DFT results

We ran CHGNet 0.3.0 (machine-learned potential) on hexagonal Rb3Sb (#194) (-1.2% biaxial strain in the (0001) plane) and found that its energy relative to the unstrained structure is 0.836 meV/atom and its mean in-plane normal stress in the tension-positive convention is -0.199 GPa.